Calculated properties

| crystal | system | theory | remark | upper bound of the ALD temperature window, 50–400 °C scan [°C] |
|---|---|---|---|---|
| thermal ALD of Ru on Ru(10-15) using Ru(tmm)(CO)3 and H2O | doses: 10 Pa for 2 s then 100 Pa for 10 s, with 5 s purges, tmm: trimethylenemethane | a mean-field microkinetic model on optB88-vdW//rev-vdW-DF2 (worse than guessing on published processes) | this model missed its lab check; every site acts as a step edge in the model; the precursor already loosens a ligand as it lands; the model has no sink for the precursor's carbon, so any that stays limits growth; no sign that the precursor is stable | 400 |
| thermal ALD of Rh on Rh(111) from Rh(MeCp)(chd), then H2O | doses: 10 Pa for 2 s then 100 Pa for 10 s, with 5 s purges, chd: 1,3-cyclohexadiene | a mean-field microkinetic model on rev-vdW-DF2 (worse than guessing on published processes) | this model missed its lab check; the model has no sink for the precursor's carbon, so any that stays limits growth; no sign that the precursor is stable; rests on which adsorbates are assumed to crowd each other; the precursor may go on decomposing, so the real window may end far lower; the film may be impure | 400 |
| thermal ALD of Ir on Ir(211) from Ir(CH2CHCH2)3, then H2 | doses: 10 Pa for 2 s then 100 Pa for 10 s, with 5 s purges | a mean-field microkinetic model on RPBE//rev-vdW-DF2 (worse than guessing on published processes) | this model missed its lab check; every site acts as a step edge in the model; the precursor already loosens a ligand as it lands; the model has no sink for the precursor's carbon, so any that stays limits growth; no sign that the precursor is stable; the window has gaps | 275 |